First-principles data

* aluminum carbide Al$_{7}$C (R$\bar{3}$, No. 148), ISPIN = 1: r2SCAN formation enthalpy 0.2 eV atom⁻¹
* lithium indium gallium selenide Li$_{2}$InGaSe$_{4}$ (I$\bar{4}$, No. 82): G0W0@r2SCAN, before the exciton computed fundamental gap from G0W0 without electron–hole interaction 3.43 eV
* barium strontium gallium selenide BaSrGa$_{2}$Se$_{5}$ (C2/c, No. 15): r2SCAN formation enthalpy -1.3 eV atom⁻¹
* scandium zirconium nitride Sc$_{3}$ZrN (Pm$\bar{3}$m, No. 221): r2SCAN volume 19 Å3/atom
* LiCa2CuSeS2 (R-3m): r2SCAN ρ 3.45 g/cm³, energy relative to competing phases 22 meV/atom, cohesive energy 4.31 eV atom⁻¹
* strontium zirconium oxide Sr$_{3}$ZrO$_{5}$ (C2/m, No. 12): r2SCAN formation enthalpy -3.3 eV atom⁻¹
* sodium beryllium oxide Na$_{2}$BeO$_{2}$ (Ibam, No. 72): HSE06 computed direct gap E$_{g}$^dir 5.71 eV
* NbGaCoO6 (P312): r2SCAN+U net magnetization 0.0 μB/atom
* MnZrGeN$_{3}$ (C2, No. 5): r2SCAN (remark: the magnetic order is undecided) net magnetization 0.1 μB/atom
* KBi$_{2}$ScHfOs$_{2}$O$_{12}$ (R3, No. 146): HSE06 formation enthalpy -1.8 eV atom⁻¹
* bismuth manganese oxide BiMnO$_{3}$ (P2$_{1}$/c, No. 14), transition: Curie: r2SCAN+U fit to orders, Monte Carlo T$_{C}$ from J$_{ij}$ fitted to energies of spin configurations 421 K; vs lab value: BiMnO3 (perovskite): Curie temperature 105 K (bulk)
* WGe (P4/nmm): r2SCAN formation enthalpy 0.1 eV atom⁻¹